DFT (PBEsol) gives CoCu [R-3m, no. 166] a mean density of states in a window of roughly ±0.2 eV centred on E_F of 0.993 states/eV per atom, an average Fermi velocity of 3.383 10⁵ m/s, a spin polarization ratio near the Fermi energy of -65.66 %, a maximum spin magnetic moment on a single atom of 1.567 μ_B and a relative total energy (P2/m phase taken as zero) of 4.25 meV/atom.
r2SCAN meta-GGA gives MnFeCo₄Ni₂ [P3m1, no. 156] (-1% equibiaxial strain in (0001)) a mean density of states in a window of roughly ±0.2 eV centred on E_F of 0.724 states/eV per atom, a spin polarization ratio near the Fermi energy of -53.47 % and a maximum spin magnetic moment on a single atom of 2.807 μ_B.
r2SCAN meta-GGA predicts that Mg₂Cu₃Zn [R-3m, no. 166] has a mean density of states in a window of roughly ±0.2 eV centred on E_F of 0.381 states/eV per atom.
DFT (PBE) predicts that TaTi₂PdSi₄ [Pmmm, no. 47] has a mean density of states in a window of roughly ±0.2 eV centred on E_F of 0.716 states/eV per atom.
DFT-LDA gives AgCuMn₂P₂ [Pmm2, no. 25] a mean density of states in a window of roughly ±0.2 eV centred on E_F of 0.373 states/eV per atom and a maximum spin magnetic moment on a single atom of 2.581 μ_B.
DFT (PBEsol) predicts that Sn₃As₂ [Pn-3m, no. 224] (pressurized to 0.5 GPa) (remark: doubtful: the k-mesh, or the interpolation on it, may be too coarse) has a mean density of states in a window of roughly ±0.2 eV centred on E_F of 0.280 states/eV per atom.
rev-vdW-DF2 gives ZnPb₂SiO₅ [P3m1, no. 156] a mean density of states in a window of roughly ±0.2 eV centred on E_F of 0.118 states/eV per atom.
r2SCAN meta-GGA gives TaCrP₈ [C2, no. 5] (+2% equibiaxial strain in (001)) a mean density of states in a window of roughly ±0.2 eV centred on E_F of 0.247 states/eV per atom.
r2SCAN meta-GGA gives Lu [P63/mmc] a mean density of states in a window of roughly ±0.2 eV centred on E_F of 1.665 states/eV per atom and an average Fermi velocity of 3.049 10⁵ m/s.
LAK predicts that Zr₃CN₂ [P-3m1, no. 164] (+2% equibiaxial strain in (0001)) has a mean density of states in a window of roughly ±0.2 eV centred on E_F of 0.286 states/eV per atom.
LDA+SOC predicts that CdI2-type rhodium ditelluride has a mean density of states in a window of roughly ±0.2 eV centred on E_F of 0.539 states/eV per atom and an average Fermi velocity of 5.904 10⁵ m/s.
r2SCAN+SOC predicts that ThCu₂Pb₂ [P4/nmm, no. 129] has a mean density of states in a window of roughly ±0.2 eV centred on E_F of 0.291 states/eV per atom.
DFT-LDA gives MoReTe₄ [Cm, no. 8] a mean density of states in a window of roughly ±0.2 eV centred on E_F of 0.425 states/eV per atom.
RPBE gives V₂C (divanadium carbide) [P-3m1, no. 164] a mean density of states in a window of roughly ±0.2 eV centred on E_F of 0.510 states/eV per atom and an average Fermi velocity of 2.092 10⁵ m/s.
DFT (PBEsol) predicts that ScAl [Fd-3m] (remark: doubtful) has a mean density of states in a window of roughly ±0.2 eV centred on E_F of 1.246 states/eV per atom.
r2SCAN+rVV10 predicts that PbTiS3 [Pm-3m] (at 6 GPa) has a mean density of states in a window of roughly ±0.2 eV centred on E_F of 0.227 states/eV per atom.
DFT (PBEsol) gives W₂Ti₂Si₃Ge [Pmm2, no. 25] (+2% (010) biaxial strain, out-of-plane dimension fixed) a mean density of states in a window of roughly ±0.2 eV centred on E_F of 0.443 states/eV per atom, an energy relative to the unstrained structure of 12.87 meV/atom and a half-trace of the in-plane stress tensor (compression negative) of 6.851 GPa.
r2SCAN meta-GGA gives face-centered cubic platinum a mean density of states in a window of roughly ±0.2 eV centred on E_F of 1.771 states/eV per atom, an average Fermi velocity of 4.213 10⁵ m/s, a G_Hill of 54.62 GPa, a VRH Young's modulus of 153.3 GPa, an elastic stiffness coefficient c11 of 319.7 GPa and an elastic stiffness coefficient c12 of 237.6 GPa. Experimentally, it has a shear modulus of 64 GPa (approximate, depends on sample preparation), a Young's modulus of 170 GPa (fcc), a C11 of 347 GPa (fcc) and a C12 of 250.7 GPa (fcc, 298 K).
DFT (PBE) predicts that Pt₃Zn₃Ga₂ [Pm, no. 6] has a mean density of states in a window of roughly ±0.2 eV centred on E_F of 0.325 states/eV per atom.
DFT-LDA predicts that 1T-titanium diselenide [P-3m1, no. 164] (+0.5% equibiaxial strain in (0001)) has a mean density of states in a window of roughly ±0.2 eV centred on E_F of 0.324 states/eV per atom and an average Fermi velocity of 4.160 10⁵ m/s.
PW91 gives PbSiAs₂ [R3m, no. 160] a mean density of states in a window of roughly ±0.2 eV centred on E_F of 0.456 states/eV per atom and an average Fermi velocity of 6.750 10⁵ m/s.
DFT (PBE) gives Sc2AlP3 [P-6m2] (on the lattice of Sc2AlAs3) a mean density of states in a window of roughly ±0.2 eV centred on E_F of 0.181 states/eV per atom.
DFT (PBE) predicts that AlS (aluminum monosulfide) [I4/mcm, no. 140] (pressurized to 2 GPa) (remark: doubtful) has a mean density of states in a window of roughly ±0.2 eV centred on E_F of 0.060 states/eV per atom.
DFT-LDA gives AgAu₂ [Immm, no. 71] (-3% equibiaxial strain in (001)) a mean density of states in a window of roughly ±0.2 eV centred on E_F of 0.262 states/eV per atom, an average Fermi velocity of 12.39 10⁵ m/s, an energy relative to the unstrained structure of 20.09 meV/atom and a half-trace of the in-plane stress tensor (compression negative) of -6.230 GPa.